Compound, Symmetry, Case, Theory, E_form [eV atom⁻¹]
tungsten rhenium carbide (WReC), "P6_3/mmc, No. 194", spin polarization neglected, DFT (r2SCAN), 0.0
K7Ni4S2Cl6, "Cmmm, No. 65", -, DFT (r2SCAN), -1.6
silver tetrafluoroaurate (AgAuF4), "I4/mcm, No. 140", -, vdW-DF3-opt2, -1.2
potassium pyrovanadate (K4V2O7), "P-1, No. 2", -, DFT (r2SCAN), -2.5
lutetium yttrium boride (LuYB4), "P6/mmm, No. 191", -, DFT (r2SCAN), -0.7
thorium platinum germanide (ThPt5Ge), "R-3m, No. 166", -, DFT (r2SCAN), -0.8
V4Os2BeSi, C2, -, DFT (r2SCAN), -0.5
spinel Mg2VO4, -, -, DFT (r2SCAN), -2.8
Zr2CH, "P3m1, No. 156", -, DFT (PBE), -0.7
lutetium copper telluride (LuCuTe2), "P3m1, No. 156", -, r²SCAN+D3, -1.0
BaCo2O4, Pmmn, -, r²SCAN+U, -1.8
lithium zinc phosphide (LiZnP), "F-43m, No. 216", -, r²SCAN+rVV10, -0.6
Cu(OH)F, Pna21, -, PBE0, -1.3
Co3GeO6, "R3, No. 146", -, DFT (r2SCAN), -1.4
intermetallic Ta3Al2, "P4/mbm, No. 127", -, DFT (r2SCAN), -0.3
lithium lanthanum sulfide (LiLaS2), "P3m1, No. 156", -, DFT (r2SCAN), -2.1
SrPdB2O5, "P1, No. 1", -, DFT (r2SCAN), -2.3
Rb2Te2, P-62m, -, r²SCAN+rVV10, -1.0
RbLa2AsS2, "P-3m1, No. 164", -, r²SCAN+rVV10, -2.1
NiPtO3, R-3, -, DFT (PBE), -0.5
CaBiO2Cl, "I4mm, No. 107", -, HSE06+D3, -2.1
hexagonal YPdAl, -, -, DFT (PBEsol), -0.9
sodium gallium sulfide (Na4GaS3), "I-4, No. 82", -, DFT (r2SCAN), -1.1
potassium yttrium vanadium oxide (KYVO4), "P4/nmm, No. 129", -, r²SCAN+U, -2.9
ordered K0.2Na0.8, "I4/mmm, No. 139", -, DFT (PBE), 0.1
W2IrB2, Pnnm, -, DFT (r2SCAN), -0.3
intermetallic NdMg3, "P6_3/mmc, No. 194", -, DFT (PBE), -0.1
intermetallic Fe3Co3Ga2, "Pn-3m, No. 224", -, DFT (PBE), -0.2
Ni2BeSi, Imma, -, DFT (r2SCAN), -0.5
K3(B12H12)I, R-3m, -, DFT (r2SCAN), -0.5
praseodymium ruthenium iodide (Pr8Ru4I3), "R-3m, No. 166", -, DFT (r2SCAN), -0.6
strontium thorium iodide (SrTh2I6), "P-3m1, No. 164", -, r²SCAN+rVV10, -1.4